DFT results

[HSE06 hybrid DFT] V_O–Cl complex near the interface of Al2O3 with As-terminated In0.5Ga0.5As(001), 1.0 Å deep in a-Al2O3 from interface 1 (top As-terminated (001) surface of In0.5Ga0.5As) (remark: one site in one model; a metastable level; the glass itself may hold the carrier; the defect moves or rebonds away from this site; includes a wider rearrangement of the stack; this method missed its lab check): trap energy ET − EV for the 0/-1 transition, with respect to the In0.5Ga0.5As valence band = 0.29 eV